| Formula | Space group | Theory | Calculated E$_g$ [eV] |
|---|---|---|---|
| RbGaUCl$_6$ | P$\bar{3}$1c | HSE06 | 3.0 |
| Sr$_3$NbAs$_3$O | Pnma | HSE06 | 1.8 |